Simulation summary

Task: estimate the r2SCAN+rVV10 with HSE06 band edges result for a nitrogen substitutional on sulfur in 3R-MoS$_2$ (R3m) (at (0, 0, 0.25) on Wyckoff site 3a, growth optimized to form this defect).
Answer: formation energy with Fermi level in mid gap 1.09 eV